A15 Mo$_{3}$Pt [Pm$\bar{3}$n, #223] by r2SCAN → density of states N(E) averaged over approximately E$_{F}$ ± 0.4 eV 0.929 states/eV per atom